Cs2KLi3Se3O12 (space group Imm2) by SevenNet-0 (machine-learned potential) (remark: doubtful: the cell and its end members may not have kept one structure) => ΔH_mix relative to CsLiSeO₄ (F4̄3m) and KLiSeO₄ (F4̄3m) -1.434 meV per atom